MS0 predicts that a Ge<sub>Au</sub> center (site 1 of 2) in monoclinic AuCl<sub>4</sub>K [P2<sub>1</sub>/c] (1 in 4) has a total magnetization of the cell of 1.002 μ_B and a highest spin magnetic moment among all atomic sites of 0.434 μ_B. r2SCAN+D3(BJ) gives the (110) surface of Cu2HgSiSe2Te2 [Fmm2] (14.8 Å film) a mean density of states in a window of roughly ±0.2 eV centred on E<sub>F</sub> of 0.552 states/eV per atom. PBEsol+DMFT gives the (110) surface plane of tetragonal Fe<sub>5</sub>NbV<sub>4</sub> [P4/mmm] (4.0 Å film) a calculated band gap of 0.00 eV. optB86b-vdW predicts that the (11-20) surface plane of trigonal CCrNW [P3m1] (4.2 Å film) has a magnetic moment of 0.09 μ_B/atom. DFT-LDA predicts that the (10-11) surface of Al [R-3m] (12.2 Å film) has a mean density of states in a window of roughly ±0.2 eV centred on E<sub>F</sub> of 0.430 states/eV per atom. hybrid DFT (HSE06) predicts that monoclinic Ag<sub>6</sub>CsNa<sub>4</sub>P<sub>4</sub>Rb [P2/m] has a mixing enthalpy with respect to R-3m RbNa<sub>2</sub>Ag<sub>3</sub>P<sub>2</sub> and R-3m CsNa<sub>2</sub>Ag<sub>3</sub>P<sub>2</sub> of 0.621 meV atom⁻¹. DFT (r2SCAN) gives a Bi<sub>Hf</sub> center in monoclinic Ag<sub>2</sub>CsHfRbSe<sub>4</sub> [P2] (1 in 4) a total magnetization of the cell of 1 μ_B and a highest spin magnetic moment among all atomic sites of 0.171 μ_B. r2SCAN+SOC predicts that a Sn<sub>Ga</sub> center in trigonal AlGa<sub>2</sub>Pt<sub>2</sub> [P-3m1] (1 in 18) has a mean density of states in a window of roughly ±0.4 eV centred on E<sub>F</sub> of 0.181 states/eV per atom. DFT (r2SCAN) predicts that the (110) surface of Hf3TaFe4 [P4/mmm] (10.9 Å film) has an electron work function of 4.49 eV. optPBE-vdW gives Ca3Pt2Ga9 [C2/m] a mean density of states in a window of roughly ±0.4 eV centred on E<sub>F</sub> of 0.331 states/eV per atom. hybrid DFT (HSE06) gives the (11-20) surface plane of rhombohedral AlNZr<sub>2</sub> [R-3m] (9.6 Å film) a calculated band gap of 0.00 eV. DFT (r2SCAN) gives a Hg<sub>Al</sub> center (next to 7 Al and 5 W) in monoclinic Al<sub>8</sub>MoW<sub>2</sub> [C2/m] (1 in 24) a substitutional energy of 2.27 eV. OFR2 predicts that Mg3Zn8Ga [Cm] has a mean density of states in a window of roughly ±0.4 eV centred on E<sub>F</sub> of 0.281 states/eV per atom. MACE-MPA-0 (machine-learned potential) predicts that the (10-10) surface plane of hexagonal CaSb [P6<sub>3</sub>/mmc] (12.3 Å film) (remark: doubtful: the cells may differ in a second way, such as a distortion that only some of them made, so their differences needn't come from the stated change) has a surface energy γ of 0.57 J m⁻². hybrid DFT (HSE06) gives a neutral v<sub>Y</sub> center in rhombohedral PSeYZr [R3m] (28-atom cell) a mean density of states in a window of roughly ±0.4 eV centred on E<sub>F</sub> of 0.291 states/eV per atom. ωB97X predicts that a Se<sub>Te</sub> center in orthorhombic Cu<sub>2</sub>HfRb<sub>2</sub>Te<sub>4</sub> [C222] (1 in 16) has a calculated largest energy gap near the Fermi level of 6.593 eV and a calculated energy of the lowest unoccupied state relative to the highest occupied state of 6.593 eV.